Simulation summary

## amorphous phase of SrTiO₃, reaction Sr-O + H2 → Sr-H + H-O of one molecule with one Sr-O bond, at one 2.36 Å bond picked as typical, with the attacked Sr bonded to 8 O, and the leaving O to 1 Ti and 3 Sr at angles of 102°, 110° and 118° to the bond
r2SCAN on r2SCAN+rVV10 geometries results
remark: barely checked against measurements; a learned potential made the glass; other bonds change too; probably about 0.2 eV too low, to judge by coupled cluster on molecules; the search is unsure in glasses with a metal; reducing the cations instead may be far more favourable; the attacked bond doesn't fully break
TS energy (relative to the isolated molecule and bare glass): 1.83 eV

## amorphous As2Se3, reaction Se-Se + H2O → Se-OH + H-Se of one molecule with one Se-Se bond, mean over 3 typical bonds
r2SCAN+rVV10 results
remark: barely checked against measurements; a learned potential made the glass; probably about 0.2 eV too low, to judge by coupled cluster on molecules; many such bonds gave no path
TS energy (relative to the isolated molecule and bare glass): 1.66 eV
transition-state energy above the molecule's lowest state beside the bond: 2.07 eV

## amorphous phase of InGaZnO₄, reaction Ga-O + NH3 → Ga-NH2 + H-O of one molecule with one Ga-O bond, at one 1.84 Å bond picked as typical, with the attacked Ga bonded to 4 O, and the leaving O to 2 Ga and 1 Zn at angles of 118° and 122° to the bond
r2SCAN on r2SCAN+rVV10 geometries results
remark: barely checked against measurements; a learned potential made the glass; other bonds change too; probably about 0.2 eV too low, to judge by coupled cluster on molecules; the search is unsure in glasses with a metal; the attacked bond doesn't fully break
TS energy (relative to the isolated molecule and bare glass): 2.43 eV

## amorphous phase of GeS₂, reaction Ge-S + H2S → Ge-SH + H-S of one molecule with one Ge-S bond, at one 2.14 Å bond picked for a low transition state, with the attacked Ge bonded to 3 S, and the leaving S to 2 Ge at an angle of 100° to the bond
r2SCAN+rVV10 results
remark: barely checked against measurements; a learned potential made the glass; probably about 0.2 eV too low, to judge by coupled cluster on molecules; the attacked bond doesn't fully break
TS energy (relative to the isolated molecule and bare glass): -0.24 eV
transition-state energy above the molecule's lowest state beside the bond: 0.88 eV

## hydrogenated amorphous silicon, with 10% H (modelled as H12Si108), reaction Si-H + NH3 → Si-NH2 + H2 of one molecule with one Si-H bond, lowest found in a search over such bonds
rev-vdW-DF2 on r2SCAN+rVV10 geometries results
remark: barely checked against measurements; a learned potential made the glass; some cells of the glass have a lower form; probably about 0.2 eV too low, to judge by coupled cluster on molecules
TS energy (relative to the isolated molecule and bare glass): 0.45 eV

## amorphous SiOCN with 11% H (modelled as Si40O40N18C10H14), reaction Si-C + CH3OH → Si-OCH3 + H-C of one molecule with one Si-C bond, mean over 3 typical bonds
rev-vdW-DF2 on r2SCAN+rVV10 geometries results
remark: barely checked against measurements; the glass is a bond-switching model; probably about 0.2 eV too low, to judge by coupled cluster on molecules
TS energy (relative to the isolated molecule and bare glass): 2.28 eV
transition-state energy above the molecule's lowest state beside the bond: 2.77 eV

## amorphous phase of Hf₂Si₂O₅N₂, reaction Hf-O + H2 → Hf-H + H-O of one molecule with one Hf-O bond, at one 2.33 Å bond picked as typical, with the attacked Hf bonded to 5 O and 2 N, and the leaving O to 1 Si and 2 Hf at angles of 87° and 108° to the bond
r2SCAN on r2SCAN+rVV10 geometries results
remark: barely checked against measurements; a learned potential made the glass; probably about 0.2 eV too low, to judge by coupled cluster on molecules; the search is unsure in glasses with a metal; the attacked bond doesn't fully break
TS energy (relative to the isolated molecule and bare glass): 1.82 eV

## La₂O₃ (0001) (hexagonal, hydroxylated, 10.0 OH/nm²), reaction OH* + aniline → NHPh* + H2O (surface group's replacement), 1.20 nm² cell
HSE06-D3(BJ)//r2SCAN+rVV10 results
remark: not checked against measurements; a higher saddle may lie on the way; the barrier may be largely the molecule's release from another site; the product isn't quite the equation's; the saddle covers only part of the step; the saddle may be that of another motion
transition-state energy relative to the separated reactants: -0.21 eV
barrier for the back reaction of the adsorbed products: 0.20 eV